Calculated properties

the reaction Ru(PhEt)(chd)* → Ru(chd)* + PhEt* on Ru(10-15), PhEt: ethylbenzene, chd: 1,3-cyclohexadiene
functional: rev-vdW-DF2
remark: this method missed its lab check; a bond is so stretched that an adsorbate may be little more than its pieces; the barrier may be too low, as DFT didn't follow the whole path
energy barrier for the surface reaction from the adsorbed initial state: 0.14 eV

the reaction Ta(NH)Cl5* → Ta(NH)Cl4* + Cl* on N-terminated ε-TaN(10-11)
functional: harmonic transition-state theory on rev-vdW-DF2
remark: this method missed its lab check on barriers; a bond is so stretched that an adsorbate may be little more than its pieces
log10 k_b (s⁻¹ per site, unit coverages) at 300 °C: -10.1

amorphous Si3N4 with 4.3×10¹⁴ cm⁻² NH2 and 4.3×10¹⁴ cm⁻² NH, AlCl3 adsorbed, 1.16 nm² cell, gas at 10 Pa
functional: transition-state theory on HSE06-D3(BJ)//r2SCAN+rVV10
remark: not checked against measurements; one patch of a glass that a learned potential made; the slab has a lower form
lg θ_eq for molecular adsorption at 250 °C, with no reactions considered: 0.0

single Ir adatom at an Al-substituted B-type step of Ir(111), with every second edge atom replaced by Al
functional: r2SCAN+rVV10
remark: the adatom is metastable, as it's lower once it enters or rearranges the surface; the added element's arrangement is assumed
adsorption energy difference between the foot of the step and the terrace (step minus terrace, negative if the step is favored): -1.091 eV

single Sb adatom on suspended monolayer 1H (trigonal prismatic) MoS2 with one Mo site occupied by Re
functional: HSE06+rVV10 on r2SCAN+rVV10 geometries
remark: not checked against measurements; a trap on the path costs more to leave
ΔE‡ for passage through the sheet, relative to the landing site: 4.80 eV

COOH adsorbed on Co/Si-terminated CoSi2(110)
functional: optB88-vdW//rev-vdW-DF2
remark: the same calculation in rev-vdW-DF2 missed its lab check
formation energy taking H2O(g), CH4(g) and H2(g) as reference states: 1.04 eV

the gas-phase ion-pair formation e⁻ + NbOF3 → NbF3⁺ + O⁻ + e⁻
functional: CCSD(T)//ωB97X-D3(BJ)
remark: not checked against measurements; some of this molecule's thresholds have a large triples correction
thermochemical onset at 0 K: 14.82 eV

F_O defect in a-In-Zn-O (In/Zn = 1/1), mean over sites
functional: HSE06 hybrid DFT
remark: a learned potential made the glass; not checked against measurements
reaction energy for filling the oxygen vacancy with ½F2 (charge state +2 → +1, Fermi level at the CBM, negative if favorable): -4.22 eV

HfZrO4 (space group P21), N on O's site, an ordered alloy, on the 2a site with 2 Zr + 1 Hf + 1 O neighbours at a mean 2.21 Å
functional: DD-RSH-CAM
nearest-neighbor N-O distance (charge state +2): 1.37 Å
off-center displacement of N (charge state +2): 1.03 Å
nearest-neighbor N-O distance (charge state +1): 1.50 Å
off-center displacement of N (charge state +1): 0.36 Å
nearest-neighbor N-Zr distance (charge state 0): 2.11 Å
off-center displacement of N (charge state 0): 0.02 Å

vacant O site in a stack of non-crystalline Al2O3 between Ru(0001) contacts, 7.5 Å from the electrode's outer plane at interface 2, in the amorphous Al2O3, at a site bonded to 3 Al, 10.5×10¹³ per cm²
functional: r2SCAN meta-GGA
remark: one site in one model
electrons donated by the defect to the electrode (Bader): 1.50
shortest distance between Al atoms across the vacancy: 3.46 Å

clean amorphous InGaZnO4 surface, etch step PF3(g) → F (on 1 In and 1 Zn) + PF2 (on 1 O) (PF3 breaking its P-F bond), 1.16 nm² cell
functional: r2SCAN+rVV10
remark: one patch of a glass that a learned potential made
zero-point energy term ΔZPE in the reaction barrier from the adsorbed state: 0.00 eV
ZPE correction to E_TS (referenced to the separated reactants): 0.02 eV
zero-point energy term in the adsorption energy of the pre-reaction complex: 0.02 eV
ZPE(product) − ZPE(separated reactants): 0.03 eV

SiCl2(CH3)2 adsorbed on Ni(111)
functional: optB88-vdW//rev-vdW-DF2
remark: the same calculation in rev-vdW-DF2 missed its lab check on binding energies
adsorption Gibbs free energy ΔG_ads(T, p) at T = 200 °C and p = 10 Pa, harmonic approximation: 0.55 eV
adsorption Gibbs free energy ΔG_ads(T, p) at T = 300 °C and p = 10 Pa, harmonic approximation: 0.79 eV
adsorption Gibbs free energy ΔG_ads(T, p) at T = 400 °C and p = 10 Pa, harmonic approximation: 1.02 eV